Computed values

The etch step (*CH2)Si(CH3)3 + HCl(g) → *CH3 + SiCl(CH3)3(g) (HCl breaking the last Si-C back bond) on single-silanol-terminated (101) surface of α-cristobalite SiO2 with a hydroxyl density of 4.9 nm⁻² (A_cell = 1.63 nm²) was studied in r2SCAN+rVV10, where its bond length d_C–H in the product for the bond formed in the reaction equals 1.09 Å.